Simulation summary

compound; symmetry; case; method; remark; CBM depth below vacuum [eV]
orthorhombic Cu2SiSeTe2 (010) surface; Cmc21; t_film = 3.5 Å; r2SCAN; -; 3.71
orthorhombic AgCoF4 (010) surface; Cmmm; t_film = 14.5 Å; r2SCAN; not the ground state; 6.89